DFT results

Task: estimate the rev-vdW-DF2 result for SnTe in F-43m.
Answer: theoretical density 4.456 g cm⁻³, average distance from each atom to its closest neighbor 3.101 Å, lattice parameter a 7.161 Å and shortest interatomic distance involving Sn 3.101 Å
Experiment gives SnTe (rock salt, Fm-3m) a density of 6.44 g/cm³ (300 K).

Q: What does r2SCAN give for cubic perovskite cesium lead bromide?
A: The theoretical density is 4.609 g cm⁻³, the average distance from each atom to its closest neighbor is 3.213 Å, the lattice parameter a is 5.934 Å and the avg. NN distance at the Pb site (6 neighbors) is 2.967 Å.
As measured, CsPbBr3 (Pm-3m) has a = 5.874 Å (perovskite, high-temperature form). As measured, CsPbBr3 (orthorhombic, Pnma) has a density of 4.87 g/cm³ (300 K).

Task: estimate the PBE result for scheelite yttrium niobate.
Answer: theoretical density 5.378 g cm⁻³, average distance from each atom to its closest neighbor 1.960 Å, lattice parameter a 5.231 Å, unit cell dimension c 11.10 Å and avg. NN distance at the Y site (8 neighbors) 2.374 Å
As measured, YNbO4 (I41/a) has a density of 5.7 g/cm³ (fergusonite, tetragonal, natural mineral) and a = 5.16, c = 10.89 Å (fergusonite-(Y), scheelite type).

Q: What does PBEsol give for ZrAl2BaO6 in P4/mmm, #123?
A: The theoretical density is 6.014 g cm⁻³, the average distance from each atom to its closest neighbor is 1.998 Å, the lattice parameter a is 3.742 Å, the unit cell dimension c is 7.462 Å and the avg. NN distance at the Ba site (12 neighbors) is 2.782 Å.

Q: What does PBEsol give for D022 vanadium trialuminide in I4/mmm, #139?
A: The theoretical density is 3.797 g cm⁻³, the average distance from each atom to its closest neighbor is 2.644 Å, the lattice parameter a is 3.739 Å, the unit cell dimension c is 8.249 Å and the avg. NN distance at the Al site (12 neighbors) is 2.737 Å.
As measured, it has a = 3.78, c = 8.322 Å (tetragonal).

Task: estimate the LDA result for SnPdSb2 in R3m, #160.
Answer: theoretical density 6.652 g cm⁻³, average distance from each atom to its closest neighbor 2.628 Å, lattice parameter a 4.207 Å, unit cell dimension c 22.90 Å and avg. NN distance at the Pd site (4 neighbors) 2.569 Å

Q: What does PBE give for Al4Ni3Pt in R3, #146?
A: The theoretical density is 7.608 g cm⁻³, the average distance from each atom to its closest neighbor is 2.448 Å, the lattice parameter a is 6.651 Å, the unit cell dimension c is 8.188 Å and the avg. NN distance at the Al site (13 neighbors) is 2.704 Å.

Task: estimate the r2SCAN result for Zn2K in Fd-3m, #227.
Answer: theoretical density 4.000 g cm⁻³, average distance from each atom to its closest neighbor 3.089 Å, lattice parameter a 8.262 Å and avg. NN distance at the Zn site (6 neighbors) 2.921 Å

Task: estimate the PBE result for SnSiO4 in C2221.
Answer: theoretical density 3.352 g cm⁻³, average distance from each atom to its closest neighbor 1.700 Å, lattice parameter a 7.425 Å, b 7.431 Å, unit cell dimension c 7.570 Å and avg. NN distance at the Sn site (4 neighbors) 1.952 Å

Q: What does rev-vdW-DF2 give for InBNAs in P3m1?
A: The theoretical density is 5.971 g cm⁻³, the average distance from each atom to its closest neighbor is 2.114 Å, the lattice parameter a is 2.975 Å, the unit cell dimension c is 15.57 Å and the avg. NN distance at the As site (3 neighbors) is 2.031 Å.

Q: What does r2SCAN+rVV10 give for CdMgO2 in P4/nmm?
A: The theoretical density is 5.418 g cm⁻³, the average distance from each atom to its closest neighbor is 2.096 Å, the lattice parameter a is 3.997 Å, the unit cell dimension c is 6.474 Å and the avg. NN distance at the Mg site (4 neighbors) is 2.058 Å.

Q: What does PBEsol give for Ni2LaCaS6 in Fm-3m, #225?
A: The theoretical density is 4.530 g cm⁻³, the average distance from each atom to its closest neighbor is 2.423 Å, the lattice parameter a is 8.949 Å and the avg. NN distance at the S site (2 neighbors) is 2.237 Å.